{"formula": "S in place of one Si atom 3.0 Å below the Co/Si-terminated CoSi(100) surface", "xc": "rev-vdW-DF2", "remark": "this method missed its lab check on pure metals", "segregation energy ΔE_seg referenced to a like site 4.4 Å beneath the surface (negative values favour this site) [eV]": -0.21}
{"formula": "alpha-quartz SiO2", "sg": "P3221", "case": "N on O's site, net spin 2 μB at charge +1 and 1 μB at charge 0", "xc": "HISS", "generalised configuration coordinate offset ΔQ between the +1 and 0 charge states [amu^½ Å]": 2.26, "ΔR_max between charge states +1 and 0 [angstrom]": 0.28}
{"formula": "β-Si3N4(0001) surface with 6.0 NH2 and 6.0 NH groups per nm²", "case": "etch step (*N)2(*NH)Si(CF3) + H2O(g) → (*N)2Si(CF3)(OH) + *NH2 (H2O breaking the Si-N back bond (to *NH)), lateral cell area of 1.50 nm²", "xc": "ωB97M-V//r2SCAN+rVV10", "remark": "r2SCAN+rVV10 missed its lab check on barriers", "intrinsic activation energy (relative to the adsorbed reactant) [eV]": 2.33, "ETS − E_separated reactants [eV]": 1.88, "backward barrier from an intermediate [eV]": 0.69}
{"formula": "gas-phase reaction Mg(EtCp)2 → Mg(EtCp) + EtCp", "xc": "PBE0-D3(BJ)", "smallest Mg-C interatomic distance to the leaving ligand in the reactant [angstrom]": 2.315, "max. Mg-C bond length, leaving ligand in reactant [angstrom]": 2.344, "total WMBO to the leaving ligand": 0.31, "net Bader charge on the leaving group in the reactant [e]": -0.85, "electronic dissociation energy to frozen fragments [kJ/mol]": 352}
{"formula": "BH2F/Ru(0001) adsorption system", "xc": "RPBE//rev-vdW-DF2", "remark": "the same calculation in rev-vdW-DF2 missed its lab check on binding energies; a bond is so stretched that an adsorbate may be little more than its pieces", "Gibbs adsorption energy within the harmonic approximation at 200 °C and 10 Pa [eV]": -0.53, "Gibbs adsorption energy within the harmonic approximation at 300 °C and 10 Pa [eV]": -0.30, "Gibbs adsorption energy within the harmonic approximation at 400 °C and 10 Pa [eV]": -0.06}
{"formula": "SiI2OC(CH3)(CHC(CH3)(O)) on a PtSi(011) surface with an outermost Si layer (Miller indices for b < a < c)", "xc": "rev-vdW-DF2", "remark": "this method missed its lab check", "ΔE_form against gas-phase CH4, H2O, SiH4, HI and H2 [eV]": 0.23}
{"formula": "ionizing electron–YCl3(AsH3) collision producing YCl3 + AsH3⁺ + 2e in the gas phase", "xc": "CCSD(T)//ωB97X-D3(BJ)", "remark": "not checked against measurements", "0 K thermochemical limit for the reaction [eV]": 10.43}
{"formula": "α-Al2O3", "sg": "R-3c", "case": "C on O's site next to a vacancy of O, charge 0, C1 symmetry, local vibrational mode: the highest of 2", "xc": "r²SCAN", "KE(defect C)/KE(mode)": 0.82, "modal KE fraction (Al neighbour, 1.86 Å from defect C)": 0.07, "modal KE fraction (Al neighbour, 1.87 Å from defect C)": 0.05, "tilt of the defect C atom's oscillation direction away from the c-axis [deg]": 45}
{"formula": "amorphous Ta2O5 with 4.7 OH per nm²", "case": "ethanol adsorbed, 1.27 nm² cell, gas at 10 Pa", "xc": "transition-state theory on ωB97M-V//r2SCAN+rVV10", "remark": "not checked against measurements; one patch of a glass that a learned potential made; the slab has a lower form", "log₁₀ of the equilibrium fractional surface coverage of the undissociated molecule at 250 °C, reactions excluded": -1.7}
{"formula": "gas-phase reaction ReO3Me → ReO3 + Me", "xc": "a collision-limit estimate on CCSD(T)//PBE0-D3(BJ)", "remark": "not checked against measurements", "log₁₀ of the upper-bound high-pressure-limit rate coefficient in s⁻¹ at 200 °C": -17.9, "log₁₀ of the upper-bound high-pressure-limit rate coefficient in s⁻¹ at 300 °C": -11.6, "log₁₀ of the upper-bound high-pressure-limit rate coefficient in s⁻¹ at 400 °C": -7.1}
{"formula": "gas-phase reaction Y(OH)3 → Y(OH)2 + OH", "xc": "r2SCAN-D4//PBE0-D3(BJ)", "remark": "not checked against measurements", "bond-breaking enthalpy at 298 K [kJ/mol]": 501.3}
{"formula": "gas-phase reaction InMe2(NiPr2) → InHMe2 + iPrN=CMe2", "xc": "ωB97M(2)//PBE0-D3(BJ)", "remark": "not checked against measurements", "enthalpy change of the reaction at 298 K [kJ/mol]": 90.6}